We ran r²SCAN ΔSCF on r²SCAN+rVV10 geometries on a C atom (in C4H9O; bonded to 2 H and 2 C; one of 2 alike) of reacted butanal (turned into C4H9O (with H from the slab, on Si)) on 2×1-reconstructed Si(100) slab with both atoms of every dimer singly H-terminated (coverage 0.85 per nm²) (remark: other products may be lower) and found that its C 1s core ionization energy (relative to the vacuum level of the surface with no adsorbate, calibrated using one experimental peak) is 289.22 eV.
When a C atom (in CH3; bonded to 3 H, and to Si of the surface) of reacted GaMe3 (split into C2H6Ga (on Ge) and CH3 (on Si)) on hydrogen-passivated Si$_{0.5}$Ge$_{0.5}$(100)-2×1 surface (one H on each dimer atom) (coverage 0.82 per nm²) is calculated with r²SCAN ΔSCF on r²SCAN+rVV10 geometries (remark: its lab check passed, but had no case like this; one random arrangement of the alloy; other products may be lower), the C 1s core ionization energy (relative to the vacuum level of the surface with no adsorbate, calibrated using one experimental peak) is 289.07 eV.
When a C atom (in a molecule with no bond to the surface; bonded to N and 2 C; C-N 1.36 Å, C-C 1.40 to 1.41 Å) of intact adsorbed benzotriazole on silanol-terminated SiO$_2$ (α-cristobalite, (101) face) with 4.9 single ≡Si–OH sites per nm² (coverage 0.61 per nm²) is calculated with PBEsol ΔSCF on r²SCAN+rVV10 geometries (remark: its lab check passed, but had no case like this), the C 1s core ionization energy (relative to the vacuum level of the surface with no adsorbate, calibrated using one experimental peak) is 291.82 eV.
We ran PBEsol ΔSCF on r²SCAN+rVV10 geometries on a C atom (in C3H9Si; bonded to 3 H and Si, and to Al of the surface) of the adsorbed product of the step SiMe3(NMe2) → SiMe3* + NMe2* on bare AlN(10$\bar{1}$0) surface (coverage 1.08 per nm²) (remark: its lab check passed, but had no case like this; the product may have lower forms) and found that its C 1s core ionization energy (relative to the vacuum level of the surface with no adsorbate, calibrated using one experimental peak) is 289.70 eV.
When a C atom (in C8H8O2Ru; bonded to H, 2 C and Ru; C-C 1.42 to 1.43 Å, C-Ru 2.16 Å; one of 2 alike) of the adsorbed product of the step Ru(chd)(CO)3 → Ru(chd)(CO)2* + CO (chd = 1,3-cyclohexadiene) on β-Si3N4(0001) with 6.0 NH2 and 6.0 NH per nm² (coverage 0.67 per nm²) is calculated with r²SCAN ΔSCF on r²SCAN+rVV10 geometries (remark: its lab check passed, but had no case like this; the product may have lower forms), the C 1s core ionization energy (relative to the vacuum level of the surface with no adsorbate, calibrated using one experimental peak) is 288.93 eV.
We ran PBEsol ΔSCF on r²SCAN+rVV10 geometries on a C atom (bonded to 2 H, C and Al, and to Hf of the surface) of intact adsorbed AlEt3 on hydroxyl-covered monoclinic HfO$_2$($\bar{1}$11) with OH densities of 2.3 nm⁻² (terminal) and 2.3 nm⁻² (bridging) (coverage 0.76 per nm²) (remark: its lab check passed, but had no case like this; a bond of the surface opens) and found that its C 1s core ionization energy (relative to the vacuum level of the surface with no adsorbate, calibrated using one experimental peak) is 288.76 eV.
When a C atom (bonded to H, O and 2 C) of intact adsorbed iPrOH on amorphous Al$_2$O$_3$ surface at a coverage of 7.2 F atoms per nm² (coverage 0.90 per nm²) is calculated with r²SCAN ΔSCF on r²SCAN+rVV10 geometries (remark: its lab check passed, but had no case like this; one small patch, and a learned potential made the glass; the surface is metastable, as it has a lower form), the C 1s core ionization energy (relative to the vacuum level of the surface with no adsorbate, calibrated using one experimental peak) is 293.45 eV.
When a C atom (bonded to 3 H and C; one of 3 alike) of intact adsorbed GaEt3 on pristine molybdenum (110) substrate (coverage 0.89 per nm²) is calculated with r²SCAN ΔSCF on r²SCAN+rVV10 geometries (remark: its lab check passed, but had no case like this; at best metastable, as a reacted form is lower), the C 1s core-electron binding energy (CEBE) from E$_F$ on a scale anchored to one measured line is 284.63 eV.
We ran RPBE ΔSCF on r²SCAN+rVV10 geometries on a C atom (in a molecule with no bond to the surface; bonded to 3 H and N; one of 3 alike) of intact adsorbed NMe3 on O/TiN(111) (1 ML in bulk-continuation N sites, 1/3 of the O present as OH) (coverage 1.08 per nm²) (remark: its lab check passed, but had no case like this; an idealized termination; the hole is probably overscreened in this small cell; a charge-transfer final state, so the main line may lie higher) and found that its C 1s core-electron binding energy (CEBE) from E$_F$ on a scale anchored to one measured line is 287.50 eV.
When a C atom (in C10H9Ru; bonded to H, 2 C and Ru, and to Ru of the surface) of reacted RuCp2 (split into C10H9Ru (on Al and Ru) and H (on Ru)) on bare RuAl(110) surface (coverage 1.00 per nm²) is calculated with RPBE ΔSCF on r²SCAN+rVV10 geometries (remark: its lab check passed, but had no case like this; other products may be lower), the C 1s core-electron binding energy (CEBE) from E$_F$ on a scale anchored to one measured line is 284.51 eV.
When a C atom (bonded to 2 H, C and S) of intact adsorbed BuSH on (2×2)-O_fcc/Ir(111) at θ_O = 0.25 (coverage 0.98 per nm²) is calculated with PBEsol ΔSCF on r²SCAN+rVV10 geometries (remark: its lab check passed, but had no case like this), the C 1s core-electron binding energy (CEBE) from E$_F$ on a scale anchored to one measured line is 284.70 eV.
When a C atom (bonded to 3 H and Si; C-Si 1.86 Å; one of 2 alike) of intact adsorbed SiHMe3 on pristine ruthenium (0001) substrate (coverage 0.99 per nm²) is calculated with RPBE ΔSCF on r²SCAN+rVV10 geometries (remark: its lab check passed, but had no case like this; at best metastable, as a reacted form is lower), the C 1s core-electron binding energy (CEBE) from E$_F$ on a scale anchored to one measured line is 284.00 eV.
We ran PBEsol ΔSCF on r²SCAN+rVV10 geometries on a C atom (in CH3; bonded to 3 H, and to Ga of the surface) of reacted InMe3 (split into CH3In (on Ga and N), CH3 (on N) and CH3 (on Ga)) on bare GaN(10$\bar{1}$0) surface (coverage 1.01 per nm²) (remark: its lab check passed, but had no case like this; other products may be lower) and found that its C 1s core ionization energy (relative to the vacuum level of the surface with no adsorbate, calibrated using one experimental peak) is 288.37 eV.
We ran r²SCAN ΔSCF on r²SCAN+rVV10 geometries on a C atom (bonded to H and 2 C, and to Si of the surface; one of 2 alike) of intact adsorbed NiCp2 on clean NiSi(010) surface (indexed in Pnma with b as the shortest axis) (coverage 0.89 per nm²) (remark: its lab check passed, but had no case like this; the thin slab distorts; the surface is metastable, as it has a lower form; partly dissociated, with a bond stretched by over 18%) and found that its C 1s core-electron binding energy (CEBE) from E$_F$ on a scale anchored to one measured line is 283.93 eV.
We ran r²SCAN ΔSCF on r²SCAN+rVV10 geometries on a C atom (in C8H10O2Ru; bonded to O and Ru, and to 3 Co of the surface; one of 2 alike) of the adsorbed product of the step Ru(dmbd)(CO)3 → Ru(dmbd)(CO)2* + CO* (dmbd = 2,3-dimethylbutadiene) on pristine cobalt (0001) substrate (coverage 1.19 per nm²) (remark: its lab check passed, but had no case like this; the product may have lower forms) and found that its C 1s core-electron binding energy (CEBE) from E$_F$ on a scale anchored to one measured line is 285.30 eV.
When a C atom (bonded to 3 H and C; C-C 1.53 Å; one of 2 alike) of gaseous N,N'-diisopropylacetamidine (HiPr-amd) (isolated molecule) is calculated with RPBE ΔSCF on r²SCAN+rVV10 geometries, the C 1s core ionization energy (vacuum-level reference, calibrated using one measured peak) is 290.06 eV and the E$_B$(C 1s) − E$_B$(C 1s of C bonded to 4 H in gas-phase CH$_4$) is -0.78 eV.